Simulation summary

GFN1-xTB (tight binding) run on tetragonal intermetallic Ir8Co (space group I4/mmm, No. 139) finished: elastic constant C44 = 92.62 GPa, Poisson's ratio (Hill average) = 0.277, longitudinal speed of sound in a polycrystal = 3.831 km/s, transverse speed of sound in a polycrystal = 2.128 km/s, elastic Debye temperature = 288.7 K
MACE-MPA-0 (machine-learned potential) run on rhombohedral intermetallic FeCo3Pt3 (space group R3m, No. 160) finished: elastic constant C44 = 77.91 GPa, Poisson's ratio (Hill average) = 0.318, longitudinal speed of sound in a polycrystal = 4.813 km/s, transverse speed of sound in a polycrystal = 2.486 km/s, elastic Debye temperature = 347.9 K
MACE-MPA-0 (machine-learned potential) run on trigonal Al3 In3 P5 Sb1 (space group P3m1, No. 156) finished: elastic constant C44 = 25.03 GPa, Poisson's ratio (Hill average) = 0.326, Vickers hardness (empirical estimate) = 4.368 GPa, longitudinal speed of sound in a polycrystal = 5.332 km/s, transverse speed of sound in a polycrystal = 2.712 km/s, elastic Debye temperature = 310.7 K
MACE-MPA-0 (machine-learned potential) run on Hf4FeZn (space group P4/mmm) finished: elastic constant C44 = 56.88 GPa, Poisson's ratio (Hill average) = 0.318, longitudinal speed of sound in a polycrystal = 3.767 km/s, transverse speed of sound in a polycrystal = 1.944 km/s, elastic Debye temperature = 245.0 K
r2SCAN run on cubic potassium bismuth ruthenium oxide (K2BiRuO6) (space group Fm-3m, No. 225), on the lattice of K2NbRuO6 finished: elastic constant C44 = 81.93 GPa, largest spin moment on one atom = 1.910 μB, Poisson's ratio (Hill average) = 0.251, longitudinal speed of sound in a polycrystal = 7.274 km/s, transverse speed of sound in a polycrystal = 4.192 km/s, elastic Debye temperature = 602.6 K
PET-OMat-S (machine-learned potential) run on tetragonal intermetallic Co4Pt5Cd (space group P4/mmm, No. 123) finished: elastic constant C44 = 80.47 GPa, Poisson's ratio (Hill average) = 0.311, longitudinal speed of sound in a polycrystal = 4.215 km/s, transverse speed of sound in a polycrystal = 2.210 km/s, elastic Debye temperature = 303.4 K
PET-OMat-S (machine-learned potential) run on trigonal sodium lithium actinium antimonide (NaLi2AcSb2) (space group P-3m1, No. 164) finished: elastic constant C44 = 30.41 GPa, Poisson's ratio (Hill average) = 0.187, longitudinal speed of sound in a polycrystal = 3.725 km/s, transverse speed of sound in a polycrystal = 2.311 km/s, elastic Debye temperature = 255.8 K
r2SCAN run on MgHg3S4 (space group P-43m) finished: elastic constant C44 = 23.63 GPa, Poisson's ratio (Hill average) = 0.377, longitudinal speed of sound in a polycrystal = 3.577 km/s, transverse speed of sound in a polycrystal = 1.590 km/s, elastic Debye temperature = 182.3 K
PET-MAD-S 1.6 (machine-learned potential) run on hexagonal ordered BaCuP0.5As0.5 (space group P-6m2, No. 187) finished: elastic constant C44 = 35.37 GPa, Poisson's ratio (Hill average) = 0.239, longitudinal speed of sound in a polycrystal = 4.259 km/s, transverse speed of sound in a polycrystal = 2.495 km/s, elastic Debye temperature = 284.7 K
MACE-MPA-0 (machine-learned potential) run on trigonal titanium nickel silicide (Ti2Ni12Si7) (space group P-3, No. 147) finished: elastic constant C44 = 91.15 GPa, Poisson's ratio (Hill average) = 0.335, longitudinal speed of sound in a polycrystal = 6.004 km/s, transverse speed of sound in a polycrystal = 2.993 km/s, elastic Debye temperature = 435.5 K
SevenNet-0 (machine-learned potential) run on tetragonal barium iron fluoride (Ba2FeF6) (space group I4/mmm, No. 139) finished: elastic constant C44 = 11.24 GPa, Poisson's ratio (Hill average) = 0.359, longitudinal speed of sound in a polycrystal = 3.630 km/s, transverse speed of sound in a polycrystal = 1.703 km/s, elastic Debye temperature = 224.8 K
PET-OMat-S (machine-learned potential) run on trigonal magnesium cerium ruthenium phosphide (MgCeRu2P2) (space group P-3m1, No. 164) finished: elastic constant C44 = 65.81 GPa, Poisson's ratio (Hill average) = 0.270, longitudinal speed of sound in a polycrystal = 5.591 km/s, transverse speed of sound in a polycrystal = 3.138 km/s, elastic Debye temperature = 407.6 K